First-principles data

Compound	Method	Remark	Result
LiNbO$_2$ (0001) [P6$_3$/mmc]/Ba$_2$HfS$_4$ (001) [I4/mmm] interface	r2SCAN+rVV10	-	W$_{sep}$ 0.854 J/m²; closest atomic contact across the interface 2.21 angstrom; interface dipole (ID) -1.09 eV
LuS (100) [Fm-3m]/InVO$_4$ (001) [Cmcm] interface	r2SCAN+rVV10	this method failed a lab check: work of separation	W$_{sep}$ 2.41 J/m²
Cu$_2$GeTe$_3$ (010) [Imm2]/InGaZnO$_4$ (11-20) [R3m] interface	r2SCAN+rVV10	this method failed a lab check: work of separation	W$_{sep}$ 0.517 J/m²
Fm-3m Cu(111) on P4/nmm TaMoN(001)	r2SCAN+rVV10	-	W$_{sep}$ 2.08 J/m²; closest atomic contact across the interface 2.18 angstrom; interfacial contact potential 2.16 eV